According to DFT-r2SCAN, a Ti₃Pd₃Ge₂Si(101̄0) slab (space group P6̄2m) (5.7 Å slab) has a N(E) within ~0.2 eV of E_F of 1.030 states/eV per atom.
At the DFT-HSE06 level, Sn₃GeS₆SeTe (space group Cm) shows a calculated band gap of 0.4 eV.
According to DFT-r2SCAN, a thin film exposing the (101̄1) face of Ta₆Mo (~8 Å thick ({653} of the parent cubic lattice), outermost Ta replaced by V) has a N(E) within ~0.2 eV of E_F of 0.916 states/eV per atom, a degree of spin polarisation around E_F of 1.77 % and a maximum local spin moment of 2.336 Bohr magnetons.
At the r2SCAN+rVV10 level, a substitutional zinc impurity at the palladium site (next to 7 Ge and 1 Pd) in Pd₃Ge₄ (space group R3̄m) (substituted fraction x = 1/12) shows a substitutional energy of 1.2 eV.
At the DFT-r2SCAN level, the (001) surface of TiMo (space group Pmmn) (8.9 Å film) shows a N(E) within ~0.2 eV of E_F of 1.516 states/eV per atom.
According to N12, Fe₅Si (space group Cmmm) (remark: doubtful: it includes the strain energy of another functional's geometry) has a formation energy of -0.3 eV per atom.
According to DFT-PBEsol, a U₂O₂Te(101) slab (space group I4/mmm) (7.4 Å slab) (remark: doubtful) has a calculated band gap of 0.0 eV.
At the DFT-HSE06 level, a substitutional tin impurity at the bismuth site in Cs₂LiBi (space group Cmcm) (substituted fraction x = 1/8) (remark: doubtful: the step to a band edge, which was taken from another method's bands, may not hold here) shows a calculated max. energy gap near E_F of 0.571 eV and a calculated energy gap between occupied and unoccupied states of 0.571 eV.
At the DFT-r2SCAN level, a CoNi₂Te₂(010) slab (space group Ibam) (5.2 Å slab) shows a surface energy γ of 0.4 J/m².
According to DFT-r2SCAN, a MgSe₂(001) slab (space group C2/m) (9.7 Å slab) has an electron affinity (EA) of 4.2 eV.
According to DFT-HSE06, BaInTeO6 (space group P312) has a N(E) within ~0.4 eV of E_F of 0.592 states/eV per atom.
According to DFT-HSE06, EuLaI4 (space group C2/c) has a degree of spin polarisation around E_F of 18.88 % and a maximum local spin moment of 6.994 Bohr magnetons.
According to DFT-PBEsol, a substitutional chlorine impurity at the sulfur site in uranium oxysulphide (UOS) (space group P4/nmm) (substituted fraction x = 1/8) (remark: doubtful) has a N(E) within ~0.4 eV of E_F of 1.781 states/eV per atom and a degree of spin polarisation around E_F of 90.60 %.
According to DFT-r2SCAN, a V₃C(010) slab (space group Pnma) (9.8 Å slab) has a N(E) within ~0.2 eV of E_F of 0.903 states/eV per atom.
At the DFT-PBEsol level, a substitutional palladium impurity at the copper site in Ti₃WCu₂ (space group P4/mmm) (x_Pd = 25%) shows a N(E) within ~0.4 eV of E_F of 1.072 states/eV per atom.
Measurements on undoped SrGa2O4 (phase not stated) find an optical gap of 4.7 eV (optical absorption). At the DFT-r2SCAN level, a substitutional nitrogen impurity at the oxygen site (site 1 of 3) in strontium gallate (SrGa₂O₄) (space group Ama2) (substituted fraction x = 1/24) shows a calculated max. energy gap near E_F of 1.645 eV and a calculated energy gap between occupied and unoccupied states of 1.400 eV.